Computed values

| compound | space group | case | theory | remark | calculated energy band gap [eV] | lab value |
|---|---|---|---|---|---|---|
| CaO₆Pb₂Zr | P4mm, tetragonal | - | SCAN | - | 1.24 | - |
| As₂In₅P₂Sb | C2, monoclinic | - | PBEsol+D3(BJ) | doubtful: the gap is so narrow that the bands may be crossed or inverted | 0.12 | - |
| α-B₂Mo | P6/mmm, hexagonal | (11-20) plane strained biaxially by -3% | r2SCAN+D3(BJ) | - | 0.00 | unstrained B2Mo (hexagonal, P6/mmm): band gap = 0 eV (metallic, no gap) |
| AlCo₆GaSi₄ | P6/mmm, hexagonal | - | DFT-LDA | - | 0.00 | - |